Simulation summary

PBEsol gives the (11-20) surface plane of Pd2Cu7 (space group P-31m, No. 162) (d_slab = 9.0 Å) a surface energy of 1.83 J/m².
BEEF-vdW gives the (11-20) surface plane of La2CoCuO6 (space group R-3, No. 148) (d_slab = 10.9 Å) (remark: doubtful: it includes the strain energy of another functional's geometry) a surface energy of 0.90 J/m².
HSE06 gives the (101) surface of ZrTa5Nb4 (space group P4/mmm) (9.7 Å film) (remark: doubtful: it includes the strain energy of another functional's geometry) a surface energy of 2.36 J/m².
r²SCAN predicts that the (010) surface plane of Zr2TiN (space group Immm, No. 71) (d_slab = 4.1 Å) has a surface energy of 1.86 J/m².
AM05 predicts that the (101) surface plane of Nb2Pd (space group I4/mcm, No. 140) (d_slab = 4.0 Å) (remark: doubtful: it includes the strain energy of another functional's geometry) has a surface energy of 2.29 J/m².
LDA gives the (110) surface of zinc-blende CdSe (space group F-43m) (4.3 Å film) a surface energy of 0.38 J/m².
MACE-MPA-0 (machine-learned potential) predicts that the (110) surface plane of Sc8FeCu2 (space group C2/m, No. 12) (d_slab = 4.5 Å) has a surface energy of 1.12 J/m².
PBEsol gives the (010) surface of CsSnF3 (space group Pnma) (4.5 Å film) a surface energy of 0.11 J/m².
PBEsol predicts that the (110) surface plane of TiMoSn (space group I4/mmm, No. 139) (d_slab = 4.4 Å) has a surface energy of 1.72 J/m².
r²SCAN gives the (110) surface plane of ZrAu2 (space group I4/mmm, No. 139) (d_slab = 7.5 Å) a surface energy of 1.20 J/m².
PET-OMat-S (machine-learned potential) gives the (11-20) surface of Ta2VO6 (space group P-31m) (5.2 Å film) a surface energy of 1.17 J/m².
HISS predicts that the (001) surface plane of VW5Mo6 (space group Immm, No. 71) (d_slab = 19.9 Å) (remark: doubtful: it includes the strain energy of another functional's geometry) has a surface energy of 3.78 J/m².